Simulation summary

At the HSE06@PBE level, the (110) surface of zinc-blende SnC (F-43m) (3.6 Å film, hydrogen-capped) shows a calculated band gap of 3.78 eV.